First-principles data

[r2SCAN, on the structure from B3LYP, of the electrons alone, at long wavelengths] Cu2SiSe2S [Cmc2_1]: refractive index from the r2SCAN meta-GGA = 2.959, r²SCAN-calculated refractive index anisotropy Δn = 0.203
[r2SCAN, on the structure from HSEsol, of the electrons alone, at long wavelengths] orthorhombic InS [Pnnm]: refractive index from the r2SCAN meta-GGA = 2.836, r²SCAN-calculated refractive index anisotropy Δn = 0.421
[r2SCAN, on the structure from r2SCAN, of the electrons alone, at long wavelengths] KSmGeSe4 [P2_1]: refractive index from the r2SCAN meta-GGA = 2.291, r²SCAN-calculated refractive index anisotropy Δn = 0.374
[r2SCAN, on the structure from r2SCANh, of the electrons alone, at long wavelengths] Ca3GaAs3 [Pnma]: refractive index from the r2SCAN meta-GGA = 3.070, r²SCAN-calculated refractive index anisotropy Δn = 0.191
[r2SCAN, on the structure from HSEsol, of the electrons alone, at long wavelengths] wurtzite ZnS [P6_3mc]: refractive index from the r2SCAN meta-GGA = 2.321, r²SCAN-calculated refractive index anisotropy Δn = 0.021 [experimental value: ZnS (wurtzite, P63mc): size of the birefringence 0.004 (single crystal, at 1400 nm); ZnS (zincblende, F-43m): refractive index 2.25 (at 10600 nm)]
[r2SCAN, on the structure from B3LYP, of the electrons alone, at long wavelengths] MgBeGe2As4 [I-4]: refractive index from the r2SCAN meta-GGA = 3.406, r²SCAN-calculated refractive index anisotropy Δn = 0.087
[r2SCAN, on the structure from r2SCAN0, of the electrons alone, at long wavelengths] MgTi2O2(PO4)2 [P2_1/c]: refractive index from the r2SCAN meta-GGA = 1.886, r²SCAN-calculated refractive index anisotropy Δn = 0.149
[r2SCAN, on the structure from r2SCANh, of the electrons alone, at long wavelengths] Na3Bi2(BO3)3 [P2_1/c]: refractive index from the r2SCAN meta-GGA = 1.840, r²SCAN-calculated refractive index anisotropy Δn = 0.195